Simulation summary

HSE06 predicts that trigonal Cd1 S4 Se2 Zn5 in P3m1 has a volume of 21.9 Å^3/atom.